Computed values

| formula | system | functional | remark | result |
|---|---|---|---|---|
| H-terminated Si(001)-(2×1) stepped surface whose SB step edges are rebonded | reaction AsH3(g) + H* → AsH2* + H2(g) (exchange with a surface group; the two bonds swap partners) at a surface Si atom that is rebonded to a step, 4.73 nm² cell | r²SCAN+rVV10 | not checked against measurements | adsorption energy before reaction (negative if bound) -0.25 eV; reaction energy ΔE, separated reactants → separated products -0.40 eV; energy change from separated reactants to products still adsorbed on the surface -0.44 eV; energy cost of desorbing the gaseous product from the surface 0.04 eV |
| amorphous SiO2 surface with a coverage of 4.1 OH/nm² | etch step (*O)SiF3 + HCOOH(g) → *OH + SiF3(OCHO)(g) (HCOOH breaking the last Si-O back bond; once the site has reacted with 2 HF), at the Si that starts bonded to F at 1.56, F at 1.57, F at 1.57 and O at 1.60 Å, whose 1.60 Å bond breaks, 1.45 nm² cell | HSE06-D3(BJ)//r²SCAN+rVV10 with a CCSD(T) cluster correction | not checked against measurements; one patch of a glass that a learned potential made; one site of one small amorphous model; the surface is metastable, as it has a lower form | reactant adsorption energy (negative if bound) -0.58 eV; overall reaction energy (isolated reactants to isolated products) 0.62 eV; relative energy of the adsorbed product state (separated reactants = 0) 0.25 eV |
| H-passivated Si(001)-(2×1) | reaction Si2H6(g) + H* → SiH3* + SiH4(g) (exchange with a surface group; the molecule's Si atom gives one of its own H atoms to the leaving group, and takes the surface's) at a surface Ge atom next to Si, 2.36 nm² cell | HSE06-D3(BJ)//r²SCAN+rVV10 | not checked against measurements | adsorption energy before reaction (negative if bound) -0.53 eV; reaction energy ΔE, separated reactants → separated products -0.50 eV; energy change from separated reactants to products still adsorbed on the surface -0.73 eV; energy cost of desorbing the gaseous product from the surface 0.23 eV |
| otherwise H-passivated Ge(001)-2×1 surface | reaction H2O(g) → OH* + H* (dissociative adsorption) at the two atoms of one dimer (bare Ge and bare Ge), 2.56 nm² cell | HSE06-D3(BJ)//r²SCAN+rVV10 with a ωB97M-V cluster correction | not checked against measurements | adsorption energy before reaction (negative if bound) -0.63 eV; ΔE_rxn from the separated reactants to the product -1.42 eV |
| fivefold site of GaF3(01-12) | ligand transfer F* + SiCl4 → Cl* + SiFCl3, which hands Cl to a top Ga atom (originally bonded to 5 F), 2.01 nm² cell | HSE06-D3(BJ)//r²SCAN+rVV10 | not checked against measurements | adsorption energy before reaction (negative if bound) -0.64 eV; overall reaction energy, separated reactants to separated products -0.53 eV; reaction energy with products still adsorbed, relative to the separated reactants -0.92 eV; desorption energy of the gaseous reaction product 0.39 eV |